DFT results

NbNi9Al2 in P4/mmm, -1.5% uniaxial strain along [100] by WC (remark: doubtful) -> density of states within about 0.4 eV of the Fermi energy 0.500 states/eV per atom